Computed values

formula	space group	case	functional	remark	Huang–Rhys factor in charge state +2, starting from the geometry of charge state +1
monoclinic InGaZnO4	#10	oxygen-hydrogen pair (O_i–H_i), ordered cation arrangement, net magnetization 1 μB (q = +2), 0 μB (q = +1), local-minimum rather than ground-state structure for q = +1	DD-r²SCAN	the pair isn't bound at some charges; one vibration describes it poorly; from an extrapolated curve; such values missed their lab check	30